[MACE-MPA-0 (machine-learned potential)] LaBiO4 (space group C2/c): bulk elastic modulus = 108 GPa
[r2SCAN meta-GGA] BiCa4N2SbZn2 (space group Pm): bulk elastic modulus = 54 GPa
[PET-OMAD-S (machine-learned potential)] Au3In2Pt (space group C2/m) (remark: doubtful: it relaxed to a cell whose proportions differ from the given one's by over 8%): bulk elastic modulus = 120 GPa
[PBEsol+D3] CsIF (space group I4/mmm): bulk elastic modulus = 20 GPa
[EAM (force field)] ordered TaW0.2Mo0.8 (space group P4/mmm): bulk elastic modulus = 222 GPa
[PET-MAD-S 1.6 (machine-learned potential)] wurtzite CSi: bulk elastic modulus = 206 GPa; vs experiment: CSi (phase not stated): bulk modulus = 224 GPa
[DFT (PBEsol)] BGa2InP4 (space group Amm2): bulk elastic modulus = 86 GPa
[r2SCAN meta-GGA] CPbTi2 (space group C2/m): bulk elastic modulus = 124 GPa
[DFT (PBEsol)] Mo2N3Zr (space group P63/mcm): bulk elastic modulus = 329 GPa
[MACE-MPA-0 (machine-learned potential)] Al3NiPt2Zr3 (space group P-62m): bulk elastic modulus = 140 GPa
[PET-OMAD-S (machine-learned potential)] MoRuGe2 (space group P21): bulk elastic modulus = 190 GPa
[PET-OMat-S (machine-learned potential)] BaCoCuF6 (space group C2): bulk elastic modulus = 53 GPa
[MACE-MPA-0 (machine-learned potential)] Ti3Ir2CoInGaAl (space group Pm): bulk elastic modulus = 148 GPa
[PET-OMat-S (machine-learned potential)] Au2BiSr2 (space group Cmmm): bulk elastic modulus = 40 GPa
[MACE-MPA-0 (machine-learned potential)] Al7Ni4Pt3 (space group P4/mmm): bulk elastic modulus = 186 GPa
[SevenNet-l3i5+D3(BJ) (machine-learned potential)] CdMg4ZnTe6 (space group Cm): bulk elastic modulus = 40 GPa